Q: What does r²SCAN+rVV10 give for the (010) face of MnRuP2 (Pmc2_1) (6.1-Å-thick slab) (remark: doubtful: it includes the strain energy of another functional's geometry)?
A: The specific surface energy is 2.6 J m⁻².

Task: estimate the optB88-vdW result for the (0001) face of CrSi2-type TaGe2 (9.1-Å-thick slab) (remark: doubtful: it includes the strain energy of another functional's geometry).
Answer: specific surface energy 1.8 J m⁻²